DFT results

Within transition-state theory on r2SCAN+rVV10, the reaction Si-H* + AlCl3 → Si-AlCl2* + HCl (ligand exchange on a hydrogen-ended surface) on Si(111), with one H on each top Si atom (1.15 nm² cell) (remark: not checked against measurements) is found to have a decadic logarithm of the unimolecular rate constant (s⁻¹) for reaction of the adsorbed complex at 300 °C of -0.2 and a decadic logarithm of the unimolecular rate constant (s⁻¹) for reaction of the adsorbed complex at 400 °C of 1.7.
Within transition-state theory on ωB97M-V//r2SCAN+rVV10, the etch step (*O)SiF3 + HF(g) + NH3(g) → *OH + NH3(g) + SiF4(g) (HF breaking the last Si-O back bond, with NH3 as the proton's relay; once the site has reacted with 2 HF) on OH-covered amorphous SiO2 (4.1 nm⁻²) (1.45 nm² cell, Si site starting with 1.56, 1.57 and 1.57 Å bonds to F and one 1.60 Å bond to O) (remark: r2SCAN+rVV10 missed its lab check on barriers; one patch of a glass that a learned potential made; one site of one small amorphous model; the products lie above the transition state; the surface is metastable, as it has a lower form) is found to have a base-10 logarithm of the forward rate constant in s⁻¹ at 25 °C, with an intermediate as the initial state of 4.0, a base-10 logarithm of the forward rate constant in s⁻¹ at 250 °C, with an intermediate as the initial state of 8.1 and a base-10 logarithm of the forward rate constant in s⁻¹ at 600 °C, with an intermediate as the initial state of 10.3.